calcium metasilicate (CaSiO₃) (No. 148) | hybrid DFT (HSE06) | calculated energy gap: 6.21 eV
B₅C₂ (No. 5) | DFT (r2SCAN) | calculated energy gap: 3.15 eV